Simulation summary

Task: estimate the PET-OMat-S (machine-learned potential) result for Ca₂Cu₃AlSn₄ (P4̄m2, no. 115).
Answer: formation energy -0.30 eV per atom

Q: What does LDA give for WTiSi2C4 (P3m1) (P3m1 order with 10% unlike pairs) (remark: doubtful: it includes the strain energy of another functional's geometry)?
A: The formation energy is 0.05 eV per atom.

Task: estimate the vdW-DF-C09 result for C₁₂H₁₀Br₂ZnN₂O₄ (P1̄, no. 2) (remark: doubtful: it includes the strain energy of another functional's geometry).
Answer: formation energy -0.35 eV per atom

Task: estimate the r²SCAN result for Ag₄InSn₂Sb (Pmm2, no. 25).
Answer: formation energy 0.11 eV per atom

Q: What does SG4 give for GaAl₄Sb₂As₃ (I4̄m2, no. 119)?
A: The formation energy is -0.21 eV per atom.

Q: What does revTPSS give for MgCd3S4 (P21/m) (remark: doubtful: it includes the strain energy of another functional's geometry)?
A: The formation energy is -0.78 eV per atom.

Task: estimate the r²SCAN result for Si₄CN₃ (Cmmm, no. 65) (remark: doubtful).
Answer: formation energy 0.40 eV per atom

Q: What does HSE06 give for RbCrTe₂O₈ (P3̄, no. 147)?
A: The formation energy is -1.29 eV per atom.